Calculations on the (11-20) surface of β-Zr$_2$N$_2$S (7.1 Å thick film) with r2SCAN (remark: doubtful: it includes the strain energy of another functional's geometry) yield a surface energy per unit area of 1.54 J m-2. With PBEsol, we obtain for B substituting for Si in PbSiGe2 in P-4m2 (1 in 8) a substitution energy of 0.95 eV. With PBEsol, we obtain for Fe replacing Ti in tetragonal ZrTi$_2$CN$_2$ in No. 139 (1 out of 10) a cell parameter a of 3.123 Å, a cell length c of 12.94 Å, a doped-site bond distance d$_{avg}$, averaged over the 6 nearest neighbours of 2.244 Å and a ΔV/V (per-atom volumes) of 0.056 %. With PBEsol, we obtain for orthorhombic Pb$_2$Si$_2$Ge$_3$C in No. 42 a density of states within about 0.4 eV of the Fermi energy of 0.323 states/eV per atom. With PBEsol, we obtain for a neutral Ge vacancy in Si3Ge3N8 in R3 (28-atom cell) a total spin magnetic moment of the cell of 4 μ_B and a largest atomic spin magnetic moment of 0.478 μ_B. Calculations on a sheet of WMoS4 in Cm (1 layer) with r2SCAN+D3(BJ) yield an E$_{vac}$ − E$_{VBM}$ of 6.01 eV. Calculations on a 2D sheet of trigonal GeSSe in No. 156 (thickness 1 layer) with r2SCAN yield a calculated bandgap of 0.32 eV. With SevenNet-l3i5 (machine-learned potential), we obtain for rhombohedral perovskite LAO a formation energy of -3.32 eV atom⁻¹. As measured, it has a formation enthalpy of -1801.6 kJ/mol (perovskite, 298 K). Calculations on the (100) surface of orthorhombic cobalt monoboride (CoB) in No. 62 (5.1 Å thick film) with PBE (remark: doubtful) yield a density of states within about 0.2 eV of the Fermi energy of 0.771 states/eV per atom. Calculations on the (010) surface of GeSc2SeTe3 in Imm2 (5.9 Å film) with PBE yield an E$_{vac}$ − E$_{VBM}$ of 4.73 eV. With PBE, we obtain for the (11-20) surface of trigonal LN (10.3 Å thick film) an E$_{vac}$ − E$_{VBM}$ of 6.81 eV. With LDA, we obtain for CdZn4S5 in I-4m2 (remark: doubtful: it includes the strain energy of another functional's geometry) a formation energy of -0.77 eV atom⁻¹.